Relaxed structures from a DFT study of Na on Zn's site at the perfect screw dislocation in ZnTe (F-43m)

They can include metastable forms and reference structures, such as a clean host or a free molecule. Learned potentials proposed many of the starting structures, and made any amorphous part.

The defect in the dipole's cell (NaTe288Zn287, charge -1), relaxed in r2SCAN:
576
Lattice="22.9788 -21.1906 2.1604 22.2197 21.1906 -2.162 0 0 17.2967" pbc="T T T"
Zn 32.469 11.052 -1.023
Te 14.887 10.089 -0.869
Zn 14.914 7.441 -0.752
Te 29.963 10.218 -0.78
Zn 17.401 10.961 -0.711
Te 17.388 13.611 -0.696
Zn 27.389 14.592 -0.67
Te 19.935 6.583 -0.56
Te 27.451 6.67 -0.568
Te 22.423 10.136 -0.558
Zn 24.911 11.043 -0.621
Te 24.896 13.696 -0.584
Zn 19.884 14.511 -0.585
Zn 22.427 7.491 -0.516
Zn 19.963 3.94 -0.367
Zn 27.449 4.036 -0.386
Te 19.85 17.164 -0.435
Zn 22.33 18.074 -0.393
Te 24.992 3.082 -0.282
Te 22.239 20.723 -0.109
Te 22.623 -0.47 0.068
Zn 17.656 0.384 0.065
Zn 25.084 0.455 0.062
Te 15.213 -0.55 0.158
Te 30.026 -0.419 0.158
Zn 22.712 -3.109 0.348
Te 6.107 3.155 0.337
Te 27.752 -3.946 0.459
Zn 38.772 3.874 0.473
Zn 15.234 -3.166 0.561
Zn 30.265 -3.087 0.578
Zn 8.557 4.102 0.639
Te 36.29 2.944 0.702
Te 8.593 6.724 0.766
Te 32.819 -7.49 0.875
Zn 12.748 -6.664 0.962
Te 12.745 -4.034 0.969
Zn 33.734 7.494 0.987
Te 11.11 10.148 1.031
Te 35.339 -4.036 1.149
Zn 11.128 7.499 1.134
Te 33.736 10.143 1.091
Te 10.23 -7.488 1.246
Zn 35.347 -6.669 1.157
Zn 13.635 10.981 1.26
Te 13.691 2.949 1.418
Te 31.208 6.717 1.357
Zn 28.674 11.09 1.395
Zn 7.659 -3.087 1.541
Zn 31.164 4.097 1.484
Te 16.166 6.538 1.454
Te 18.649 10.095 1.482
Te 26.185 10.187 1.531
Te 28.67 13.738 1.464
Zn 16.133 14.481 1.457
Zn 37.833 -3.177 1.555
Zn 16.179 3.879 1.645
Zn 18.666 7.446 1.58
Zn 26.176 7.542 1.59
Zn 21.146 10.999 1.566
Te 21.134 13.651 1.587
Zn 23.625 14.548 1.597
Te 5.149 -3.942 1.657
Te 23.696 6.618 1.658
Te 23.598 17.203 1.747
Te 21.241 3.058 1.836
Te 28.719 3.145 1.788
Zn 23.716 3.98 1.843
Te 37.811 -0.556 1.961
Te 7.422 -0.415 1.964
Zn 40.251 0.386 2.057
Zn 2.474 0.468 2.065
Zn 13.819 0.321 2.216
Zn 21.369 0.427 2.199
Te 18.914 -0.508 2.252
Te 26.341 -0.445 2.257
Zn 28.774 0.533 2.267
Te 21.615 -18.127 2.448
Zn 24.086 -17.202 2.443
Zn 9.684 0.694 2.442
Te 23.983 -3.985 2.534
Zn 18.971 -3.147 2.541
Zn 4.837 4.039 2.513
Te 24.059 -14.558 2.63
Zn 26.472 -3.085 2.583
Te 40.077 3.011 2.574
Zn 19.033 -13.747 2.702
Zn 26.542 -13.643 2.696
Zn 21.52 -10.188 2.723
Te 21.518 -7.54 2.696
Zn 24.007 -6.631 2.685
Te 16.497 -4.061 2.714
Te 16.541 -14.654 2.828
Te 19.031 -11.097 2.795
Te 26.538 -10.998 2.756
Te 29.045 -7.45 2.818
Zn 16.507 -6.698 2.824
Te 31.57 -3.92 2.814
Te 9.867 3.255 2.831
Zn 29.031 -10.096 2.892
Zn 14.024 -10.204 3.021
Zn 31.56 -6.577 2.989
Te 34.241 -0.495 2.999
Zn 35.041 3.928 2.978
Te 14.01 -7.563 3.088
Te 34.997 6.58 3.094
Zn 11.5 -3.088 3.163
Zn 34.101 -3.087 3.278
Zn 32.465 11.05 3.291
Te 36.604 -7.566 3.353
Te 11.643 -0.497 3.439
Te 12.392 6.583 3.353
Zn 8.961 -6.581 3.455
Zn 12.443 3.933 3.467
Zn 29.928 7.578 3.541
Te 14.885 10.089 3.454
Te 29.956 10.216 3.521
Te 8.972 -3.922 3.629
Te 32.472 3.254 3.619
Zn 14.912 7.441 3.579
Zn 17.398 10.961 3.637
Te 17.387 13.611 3.632
Te 39.093 -4.067 3.726
Te 27.448 6.669 3.746
Te 22.418 10.134 3.701
Zn 24.906 11.042 3.701
Te 24.895 13.694 3.747
Zn 27.387 14.589 3.658
Te 19.933 6.582 3.772
Zn 22.427 7.49 3.807
Zn 19.882 14.511 3.763
Zn 41.57 -3.156 3.898
Zn 3.862 -3.081 3.862
Te 17.483 3.005 3.873
Zn 27.446 4.034 3.933
Te 19.849 17.165 3.889
Zn 22.329 18.073 3.937
Zn 32.287 0.694 4.007
Te 24.991 3.079 4.019
Zn 19.961 3.939 3.962
Te 41.508 -0.509 4.188
Te 3.728 -0.431 4.19
Zn 36.421 0.315 4.22
Zn 43.963 0.42 4.244
Zn 6.164 0.535 4.183
Te 22.238 20.722 4.215
Te 22.623 -0.471 4.391
Zn 17.655 0.382 4.389
Zn 25.083 0.454 4.377
Te 15.211 -0.552 4.481
Te 30.027 -0.416 4.488
Te 25.352 -18.086 4.579
Zn 20.334 -17.257 4.647
Te 20.235 -4.028 4.715
Zn 22.713 -3.11 4.671
Te 6.103 3.151 4.66
Te 20.306 -14.609 4.84
Zn 22.792 -13.695 4.805
Te 27.752 -3.944 4.788
Zn 38.768 3.882 4.796
Te 27.809 -14.513 4.858
Te 22.786 -11.048 4.881
Zn 25.275 -10.138 4.91
Te 25.276 -7.491 4.863
Zn 20.255 -6.671 4.855
Zn 15.233 -3.167 4.885
Zn 30.265 -3.085 4.906
Zn 15.287 -13.749 5.029
Zn 17.774 -10.22 4.975
Te 17.768 -7.576 4.974
Zn 27.773 -6.594 4.952
Te 36.289 2.946 5.026
Zn 8.552 4.096 4.962
Zn 30.295 -13.609 5.063
Te 30.296 -10.971 5.074
Te 8.586 6.718 5.089
Te 15.276 -11.101 5.152
Te 32.82 -7.489 5.196
Zn 32.813 -10.139 5.303
Zn 12.747 -6.666 5.285
Te 12.744 -4.035 5.292
Zn 33.728 7.497 5.312
Te 11.085 10.142 5.344
Te 33.722 10.146 5.416
Zn 35.348 -6.668 5.48
Te 35.339 -4.035 5.47
Zn 11.119 7.492 5.456
Te 10.229 -7.49 5.568
Zn 13.595 10.981 5.565
Te 13.688 2.947 5.742
Te 31.199 6.723 5.683
Zn 28.694 11.089 5.702
Zn 31.158 4.103 5.81
Te 16.164 6.537 5.781
Te 18.65 10.098 5.813
Te 26.22 10.185 5.825
Te 28.675 13.739 5.788
Zn 16.134 14.482 5.792
Zn 37.832 -3.174 5.879
Zn 7.657 -3.091 5.865
Zn 18.664 7.452 5.917
Zn 26.172 7.542 5.907
Zn 21.172 10.977 5.871
Te 21.132 13.643 5.919
Zn 23.619 14.544 5.933
Te 5.147 -3.945 5.983
Zn 16.176 3.878 5.971
Te 23.707 6.583 5.955
Te 28.711 3.152 6.114
Te 23.598 17.203 6.075
Te 21.239 3.051 6.16
Zn 23.721 3.957 6.153
Te 37.81 -0.552 6.281
Te 7.418 -0.419 6.288
Zn 40.248 0.393 6.366
Zn 2.473 0.467 6.39
Zn 13.818 0.318 6.54
Zn 21.366 0.423 6.522
Te 18.912 -0.515 6.575
Te 26.335 -0.433 6.584
Zn 28.769 0.54 6.592
Te 21.614 -18.132 6.771
Zn 24.085 -17.206 6.765
Zn 9.68 0.687 6.767
Zn 4.836 4.038 6.837
Te 23.982 -3.982 6.859
Zn 18.97 -3.152 6.865
Zn 26.469 -3.076 6.908
Te 40.076 3.017 6.892
Te 24.06 -14.56 6.953
Zn 19.033 -13.745 7.026
Zn 26.544 -13.645 7.019
Zn 21.521 -10.186 7.048
Te 21.518 -7.538 7.02
Zn 24.007 -6.629 7.01
Te 16.495 -4.065 7.038
Te 19.032 -11.095 7.12
Te 26.543 -10.999 7.079
Te 29.048 -7.453 7.142
Zn 16.505 -6.701 7.148
Te 31.573 -3.922 7.14
Te 16.541 -14.648 7.152
Zn 29.039 -10.099 7.214
Te 9.858 3.247 7.154
Zn 14.014 -10.206 7.346
Zn 31.563 -6.581 7.314
Te 34.243 -0.497 7.327
Zn 35.039 3.928 7.303
Te 14.007 -7.565 7.412
Te 34.994 6.581 7.417
Zn 11.501 -3.09 7.486
Zn 34.106 -3.091 7.605
Zn 32.45 11.049 7.622
Te 36.602 -7.565 7.674
Te 12.374 6.572 7.674
Te 14.817 10.076 7.749
Zn 8.961 -6.581 7.778
Te 11.642 -0.499 7.763
Zn 12.43 3.922 7.788
Te 32.469 3.254 7.942
Zn 14.893 7.429 7.9
Zn 29.916 7.586 7.869
Te 22.507 10.087 7.915
Te 29.938 10.222 7.857
Zn 17.314 10.943 7.938
Te 39.09 -4.063 8.046
Te 8.975 -3.922 7.951
Zn 24.924 11.029 7.983
Te 17.393 13.604 7.952
Zn 27.381 14.591 7.98
Te 19.935 6.582 8.098
Te 27.435 6.68 8.076
Zn 22.442 7.495 8.089
Te 24.9 13.694 8.074
Zn 19.879 14.567 8.083
Zn 3.86 -3.081 8.189
Zn 41.557 -3.12 8.206
Te 17.481 2.997 8.195
Te 19.835 17.218 8.187
Zn 32.287 0.693 8.329
Zn 19.957 3.946 8.282
Zn 27.438 4.045 8.259
Zn 22.327 18.087 8.261
Te 24.98 3.097 8.354
Te 41.503 -0.481 8.502
Te 3.727 -0.43 8.515
Zn 36.424 0.314 8.546
Zn 6.162 0.535 8.508
Te 22.24 20.738 8.537
Zn 43.964 0.43 8.566
Te 22.622 -0.468 8.717
Zn 17.654 0.377 8.711
Zn 25.078 0.47 8.706
Te 15.209 -0.558 8.805
Te 30.025 -0.416 8.81
Te 25.351 -18.086 8.903
Zn 20.333 -17.254 8.968
Te 20.234 -4.027 9.04
Zn 22.712 -3.107 8.996
Te 6.101 3.152 8.986
Zn 22.793 -13.693 9.127
Te 27.752 -3.942 9.11
Zn 38.77 3.878 9.12
Te 20.307 -14.607 9.162
Te 27.808 -14.513 9.182
Te 22.788 -11.046 9.204
Zn 25.278 -10.137 9.232
Te 25.277 -7.49 9.187
Zn 20.254 -6.671 9.18
Zn 15.232 -3.172 9.209
Zn 30.266 -3.085 9.229
Zn 17.771 -10.22 9.299
Te 17.767 -7.576 9.299
Zn 27.773 -6.593 9.275
Te 36.289 2.945 9.35
Zn 8.551 4.096 9.289
Zn 15.285 -13.749 9.355
Zn 30.294 -13.611 9.388
Te 30.299 -10.973 9.401
Te 8.585 6.718 9.415
Te 15.273 -11.101 9.475
Te 32.823 -7.493 9.522
Zn 32.819 -10.143 9.635
Zn 12.744 -6.668 9.61
Te 12.742 -4.038 9.617
Zn 33.725 7.496 9.636
Te 11.095 10.141 9.681
Te 33.721 10.145 9.739
Zn 35.351 -6.675 9.807
Te 35.344 -4.04 9.797
Zn 11.119 7.492 9.784
Te 10.226 -7.491 9.894
Zn 13.618 10.973 9.911
Te 31.195 6.723 10.005
Zn 28.655 11.088 10.044
Te 13.663 2.919 10.063
Zn 31.155 4.103 10.133
Te 16.11 6.477 10.101
Te 18.408 9.998 10.103
Te 28.667 13.738 10.113
Zn 16.141 14.474 10.105
Zn 37.839 -3.177 10.207
Zn 7.662 -3.088 10.187
Zn 18.592 7.411 10.222
Zn 26.155 7.556 10.239
Te 26.171 10.197 10.179
Na 21.09 10.994 10.25
Te 21.146 13.866 10.241
Zn 23.63 14.616 10.245
Te 5.155 -3.938 10.306
Zn 16.148 3.836 10.292
Te 23.68 6.63 10.302
Te 28.708 3.153 10.436
Te 23.632 17.265 10.397
Te 21.239 3.059 10.483
Zn 23.71 3.999 10.488
Te 37.812 -0.555 10.607
Te 7.423 -0.416 10.611
Zn 40.253 0.386 10.698
Zn 2.475 0.477 10.714
Zn 21.365 0.43 10.846
Te 18.912 -0.511 10.901
Te 26.334 -0.433 10.905
Zn 13.808 0.302 10.864
Zn 28.768 0.54 10.914
Te 21.614 -18.124 11.093
Zn 24.085 -17.2 11.088
Zn 9.684 0.691 11.091
Te 23.982 -3.982 11.183
Zn 18.969 -3.149 11.189
Zn 26.469 -3.076 11.231
Te 40.077 3.012 11.218
Zn 4.837 4.043 11.162
Te 24.06 -14.556 11.277
Zn 19.033 -13.746 11.349
Zn 26.544 -13.642 11.343
Te 21.518 -7.539 11.344
Zn 24.007 -6.629 11.333
Te 19.031 -11.095 11.443
Te 26.543 -10.997 11.403
Zn 21.521 -10.186 11.371
Te 16.495 -4.064 11.363
Te 16.541 -14.651 11.476
Zn 29.038 -10.098 11.538
Te 29.048 -7.452 11.465
Zn 16.504 -6.7 11.473
Te 31.574 -3.923 11.462
Te 9.86 3.251 11.481
Zn 31.564 -6.581 11.637
Zn 35.039 3.927 11.626
Zn 14.013 -10.206 11.67
Te 14.006 -7.565 11.737
Te 34.244 -0.498 11.651
Te 34.994 6.58 11.74
Zn 11.496 -3.096 11.812
Zn 34.107 -3.092 11.927
Zn 32.451 11.049 11.944
Te 36.607 -7.572 12.002
Te 12.377 6.574 12.004
Zn 8.955 -6.584 12.104
Te 11.635 -0.507 12.094
Zn 12.436 3.926 12.114
Te 14.824 10.08 12.13
Zn 14.897 7.435 12.221
Zn 29.916 7.584 12.193
Te 29.939 10.221 12.179
Te 8.97 -3.925 12.278
Te 32.469 3.252 12.263
Zn 17.338 10.943 12.265
Te 17.397 13.604 12.278
Zn 27.381 14.594 12.306
Te 39.098 -4.07 12.375
Te 19.935 6.582 12.406
Te 27.434 6.679 12.397
Zn 24.937 11.031 12.397
Te 24.899 13.695 12.385
Zn 19.881 14.577 12.393
Zn 41.572 -3.143 12.545
Zn 3.887 -3.042 12.509
Te 17.481 2.997 12.519
Zn 22.45 7.471 12.5
Te 22.533 10.062 12.548
Zn 19.957 3.948 12.606
Zn 27.437 4.043 12.583
Te 19.84 17.218 12.561
Zn 22.333 18.091 12.58
Zn 32.287 0.692 12.651
Te 24.978 3.098 12.675
Te 41.508 -0.496 12.835
Te 3.744 -0.4 12.839
Zn 6.179 0.552 12.831
Zn 36.426 0.312 12.87
Zn 43.965 0.428 12.892
Te 22.243 20.738 12.866
Te 22.621 -0.468 13.04
Zn 17.653 0.38 13.038
Zn 25.077 0.47 13.027
Te 15.209 -0.555 13.129
Te 30.025 -0.417 13.132
Te 25.352 -18.077 13.227
Zn 20.333 -17.255 13.294
Zn 22.712 -3.107 13.319
Te 6.108 3.165 13.311
Te 20.234 -4.027 13.364
Te 27.752 -3.943 13.433
Zn 38.771 3.876 13.445
Te 20.307 -14.607 13.486
Te 27.807 -14.509 13.507
Zn 22.792 -13.694 13.451
Te 22.787 -11.046 13.528
Te 25.276 -7.49 13.51
Zn 20.254 -6.67 13.504
Zn 15.231 -3.169 13.534
Zn 17.771 -10.22 13.623
Zn 25.277 -10.137 13.556
Te 17.767 -7.576 13.623
Zn 27.773 -6.594 13.598
Zn 30.265 -3.086 13.551
Zn 8.557 4.105 13.614
Zn 15.285 -13.751 13.678
Zn 30.294 -13.608 13.713
Te 30.297 -10.971 13.726
Te 36.29 2.944 13.673
Te 8.586 6.725 13.741
Te 15.273 -11.102 13.798
Te 32.822 -7.492 13.846
Zn 12.745 -6.668 13.935
Te 12.743 -4.038 13.942
Zn 32.816 -10.142 13.96
Zn 33.727 7.495 13.96
Te 11.082 10.144 14.014
Zn 35.351 -6.675 14.128
Te 35.345 -4.04 14.12
Zn 11.12 7.496 14.11
Te 33.723 10.145 14.061
Te 10.226 -7.491 14.218
Te 31.199 6.721 14.327
Zn 13.594 10.981 14.252
Te 13.69 2.948 14.39
Te 16.166 6.539 14.423
Te 18.659 10.1 14.443
Zn 28.704 11.094 14.384
Te 28.676 13.743 14.437
Zn 16.136 14.478 14.417
Zn 37.839 -3.178 14.528
Zn 7.662 -3.085 14.515
Zn 31.157 4.1 14.456
Zn 18.667 7.454 14.539
Te 26.233 10.187 14.537
Te 5.155 -3.936 14.63
Zn 16.178 3.881 14.613
Zn 26.177 7.544 14.571
Zn 21.18 10.981 14.56
Te 21.134 13.646 14.55
Zn 23.622 14.548 14.557
Te 23.713 6.581 14.663
Te 23.6 17.206 14.717
Te 21.241 3.053 14.808
Te 28.71 3.15 14.757
Zn 23.725 3.956 14.834
Te 37.814 -0.557 14.932
Te 7.427 -0.411 14.936
Zn 40.255 0.383 15.023
Zn 2.478 0.479 15.04
Te 18.911 -0.512 15.225
Te 26.334 -0.434 15.228
Zn 13.82 0.321 15.188
Zn 21.365 0.426 15.171
Zn 28.768 0.537 15.237
Te 21.614 -18.125 15.419
Zn 24.086 -17.201 15.414
Zn 9.688 0.697 15.416
Te 23.982 -3.983 15.506
Zn 18.969 -3.15 15.514
Te 40.078 3.01 15.543
Zn 4.839 4.044 15.488
Te 24.06 -14.556 15.602
Zn 26.469 -3.077 15.554
Zn 19.033 -13.747 15.674
Zn 26.543 -13.642 15.668
Te 26.542 -10.997 15.727
Zn 21.521 -10.187 15.694
Te 21.518 -7.539 15.668
Zn 24.007 -6.629 15.657
Te 16.494 -4.063 15.687
Te 16.541 -14.653 15.8
Te 19.031 -11.096 15.767
Te 29.047 -7.452 15.789
Zn 16.505 -6.7 15.797
Te 31.573 -3.923 15.785
Te 9.869 3.257 15.804
Zn 29.037 -10.098 15.863
Zn 35.041 3.925 15.949
Zn 14.015 -10.207 15.993
Zn 31.563 -6.581 15.961
Te 34.245 -0.499 15.972
Te 14.007 -7.566 16.061
Zn 11.503 -3.086 16.136
Te 34.996 6.578 16.063
Zn 34.106 -3.091 16.249
Te 36.601 -7.567 16.329
Te 12.393 6.584 16.326
Zn 8.963 -6.577 16.428
Te 11.645 -0.495 16.413
Zn 12.445 3.934 16.438
Zn 29.93 7.581 16.519
Te 8.976 -3.918 16.603
Te 32.471 3.25 16.586
Te 39.093 -4.067 16.702
Zn 3.863 -3.077 16.831
Te 17.485 3.007 16.843
Zn 41.56 -3.126 16.886
Zn 32.289 0.689 16.975
Te 41.505 -0.488 17.17
Te 3.732 -0.427 17.162
Zn 36.426 0.312 17.194
Zn 43.966 0.427 17.218
Zn 6.167 0.539 17.154
Te 25.354 -18.077 17.553
Zn 20.334 -17.256 17.619
Te 20.234 -4.027 17.688
Te 20.306 -14.608 17.811
Te 27.808 -14.508 17.833
Zn 22.792 -13.695 17.776
Te 25.276 -7.491 17.834
Zn 20.255 -6.671 17.828
Te 22.786 -11.047 17.852
Zn 17.773 -10.221 17.947
Zn 25.275 -10.138 17.88
Te 17.768 -7.576 17.947
Zn 27.773 -6.595 17.922
Zn 15.287 -13.752 18.002
Zn 30.294 -13.606 18.039
Te 15.276 -11.103 18.121
Te 30.292 -10.969 18.054
Zn 32.809 -10.139 18.293
